With r2SCAN, we obtain for GaAlSbAs (space group R3m, No. 160) a hole effective mass (harmonic mean over directions) of 0.147 m_0.
Calculations on Li5Cl4Br (space group I4/mmm, No. 139) (at a pressure of 12 GPa) with PW91 yield a hole effective mass (harmonic mean over directions) of 0.794 m_0.
With r2SCAN+D3(BJ), we obtain for CsCu3S2 (space group P-3m1, No. 164) (uniaxially strained by -4.5% along [1-100], zero transverse strain) a hole effective mass (harmonic mean over directions) of 0.651 m_0.
With mBJ, we obtain for LiNbO2 (space group P6_3/mmc, No. 194) (at a pressure of 1.5 GPa) a hole effective mass (harmonic mean over directions) of 0.769 m_0.